Computed values

Formula & Case & Functional & Remark & Impurity segregation energy measured from its most stable position in bulk RuAl (negative if trapped) [eV] \\
\hline
C interstitial at the asymmetric Σ75 (3 -4 0)/(2 -11 10) GB (θ = 52.2°) in CsCl-structured RuAl & MLFF-screened site, rank 113 out of 125 counting from the most stable, areal solute concentration 0.75 atoms/nm² & DFT-PBEsol & not checked against measurements & 1.22 \\